Task: estimate the r²SCAN result for a Zn atom occupying a Si lattice site (Zn_{Si}) in sinoite (Si2N2O) (charge -2, atom: O with 1 Si at 1.56 Å and 1 Zn at 1.88 Å, 1.9 Å from the defect).
Answer: ground-state Bader charge of O -1.52 e and change in O Bader charge relative to the perfect crystal 0.13 e

Task: estimate the r²SCAN result for an interstitial O atom (O_{i}) in Zr [P6_3/mmc, #194] (most favorable position, O 6-fold coordinated by Zr).
Answer: QTAIM atomic charge q(O) -1.49 e and O Bader volume 10.2 Å³

Q: What does r²SCAN on r²SCAN+rVV10 geometries give for a surface O atom (bonded to Si; accepting an H bond from N, accepting an H bond from O; 0.5 Å below the adsorbate-free surface's top heavy atom) beside reacted Zr(NEt2)4 (turned into C16H42N4Zr (with H2 from the slab, on O)) on α-cristobalite SiO2(101) surface with 4.9 single silanol groups per nm² (adsorbed at an areal density of 0.61/nm²) (remark: other products may be lower)?
A: The Bader charge on O in the ground state is -1.53 e and the O Bader charge (core-hole state, incl. hole charge) is -0.86 e.

Task: estimate the r²SCAN result for the O self-interstitial neighboring an interstitial H atom (O_{i}–H_{i}) in cubic In2O3 (defect charge of -1).
Answer: QTAIM charge of a single O atom 0.5 Å away from the defect centre -1.26 e, mean QTAIM charge q(In) of 3 atoms 2.3 Å from the centre of the defect 1.96 e, mean QTAIM charge q(O) of 3 atoms 2.4 Å from the centre of the defect -1.28 e, mean QTAIM charge q(O) of 3 atoms 2.7 Å from the centre of the defect -1.29 e, mean QTAIM charge q(In) of 3 atoms 3.1 Å from the centre of the defect 1.92 e and mean QTAIM charge q(O) of 2 atoms 3.3 Å from the centre of the defect -1.28 e

Task: estimate the r²SCAN result for an O-site vacancy neighboring a Mg atom occupying a Hf lattice site (V_{O}–Mg_{Hf}) in monoclinic HfO2 [P2_1/c, #14] (O site (3 × Hf, 2.04–2.14 Å), q = 0).
Answer: Bader charge of one O atom 3.0 Å from the defect center (higher value of the 2 types at that distance) -1.31 e, Bader charge of one O atom 3.1 Å from the defect center (lower value of the 2 types at that distance) -1.37 e, Bader charge of one O atom 3.1 Å from the defect center (higher value of the 2 types at that distance) -1.31 e, Bader charge of one O atom 3.2 Å from the defect center (lower value of the 2 types at that distance) -1.38 e, Bader charge of one O atom 3.2 Å from the defect center (higher value of the 2 types at that distance) -1.31 e and QTAIM charge of a single Hf atom 3.3 Å away from the defect centre 2.60 e

Task: estimate the r²SCAN result for Zn on the Ga site neighboring a W atom occupying an In lattice site (Zn_{Ga}–W_{In}) in InGaZnO4 [P2/m, #10] (Ga and Zn ordered in rows, charge +2, on the In site with 6 O at 2.15 to 2.21 Å, atom: O with 1 W at 1.84 Å, 1 Zn at 2.16 Å and 1 In at 2.30 Å, 1.8 Å from the defect).
Answer: ground-state Bader charge of O -1.14 e and change in O Bader charge relative to the perfect crystal 0.16 e

Q: What does r²SCAN on r²SCAN+rVV10 geometries give for an O atom (bonded to C, and to 2 Mo of the surface) of intact adsorbed CF3COOH on Mo(110)-(2×1) with 0.5 ML of O in threefold hollow sites (adsorbed at an areal density of 0.89/nm²) (remark: at best metastable, as a reacted form is lower)?
A: The Bader charge on O in the ground state is -1.25 e, the O Bader charge (core-hole state, incl. hole charge) is -0.78 e and the increase in the adsorbate's Bader electron population with the core hole (an overestimate of the charge transfer) is 0.68.

Q: What does r²SCAN give for an O atom (bonded to 5 Hf at 2.24 to 2.70 Å; 4.3 Å into the amorphous HfO2 from the electrode's outer plane) in a stack of amorphous HfO2 capacitor with TaN(001) electrodes (remark: one small model of the interface)?
A: The Bader charge on O in the ground state is -1.42 e and the increase in electron population on the core-hole atom from states within about 1 eV of the Fermi energy is 0.00.

Q: What does r²SCAN give for an O atom (bonded to 1 Al at 2.00 Å and 5 Ti at 2.23 to 2.38 Å; bonded to the added Al; in the electrode's outer plane) at Al on N's site (2.0 Å into the monoclinic ZrO2(010) from the electrode's outer plane) in a stack of monoclinic ZrO2(010) slab contacted on both sides by TiN(001), with a surplus of 5.5 O atoms nm⁻² (remark: one small model of the interface; includes a wider rearrangement of the stack; atoms move off their sites)?
A: The Bader charge on O in the ground state is -1.50 e.

Task: estimate the r²SCAN result for an interstitial H atom neighboring a Cl atom occupying an O lattice site (H_{i}–Cl_{O}) in monoclinic ZrO2 (charge 0, on the O site with 3 Zr at 2.05 to 2.16 Å, atom: O with 4 Zr at 2.05 to 2.29 Å, 4.2 Å from the defect).
Answer: ground-state Bader charge of O -1.34 e and change in O Bader charge relative to the perfect crystal 0.02 e

Q: What does r²SCAN give for N on Ge's site next to interstitial O in diamond-cubic Ge [Fd-3m] (at the measured lattice, charge -1, atom: O with 2 Ge at 1.77 to 1.81 Å, part of the defect)?
A: The ground-state Bader charge of O is -1.21 e.

Task: estimate the r²SCAN result for an O atom (bonded to 1 Al at 1.84 Å and 2 Hf at 2.04 to 2.22 Å; bonded to the added Al; 2.0 Å into the monoclinic HfO2(010) from the electrode's outer plane) at Al on Ti's site (in the electrode's outer plane) in a stack of monoclinic HfO2(010) slab contacted on both sides by TiN(001), with a surplus of 3.7 O atoms nm⁻² (remark: one small model of the interface).
Answer: Bader charge on O in the ground state -1.47 e and increase in electron population on the core-hole atom from states within about 1 eV of the Fermi energy 0.00

Task: estimate the r²SCAN on r²SCAN+rVV10 geometries result for a surface O atom (bonded to 3 Al; 2.4 Å below the surface's top heavy atom; one of 14 alike) of fluorinated α-Al2O3(0001), with 5.1 terminal F and 5.1 bridging F per nm².
Answer: Bader charge on O in the ground state -1.64 e and O Bader charge (core-hole state, incl. hole charge) -0.91 e

Task: estimate the r²SCAN on r²SCAN+rVV10 geometries result for an O atom (bonded to C, and to 2 Ru of the surface) of intact adsorbed benzaldehyde on clean (0001) surface of ruthenium (adsorbed at an areal density of 0.99/nm²).
Answer: Bader charge on O in the ground state -1.07 e, O Bader charge (core-hole state, incl. hole charge) -0.72 e and increase in the adsorbate's Bader electron population with the core hole (an overestimate of the charge transfer) 0.74

Q: What does r²SCAN on r²SCAN+rVV10 geometries give for an O atom (bonded to C and Ti; one of 4 alike) of gaseous tetraisopropoxotitanium (Ti(OiPr)4) (isolated molecule)?
A: The Bader charge on O in the ground state is -1.17 e, the O Bader charge (core-hole state, incl. hole charge) is -0.69 e and the initial-state O 1s CLS range over like atoms (max − min) is 0.45 eV.

Q: What does r²SCAN on r²SCAN+rVV10 geometries give for a surface O atom (bonded to 3 Ti, and to Al of the adsorbate; 0.1 Å above the adsorbate-free surface's top heavy atom) beside intact adsorbed AlCl3 on TiN(111) slab capped by a complete O plane in place of the next N plane, with one O–H bond per three capping O atoms (adsorbed at an areal density of 1.08/nm²) (remark: an idealized termination)?
A: The Bader charge on O in the ground state is -1.47 e and the O Bader charge (core-hole state, incl. hole charge) is -0.91 e.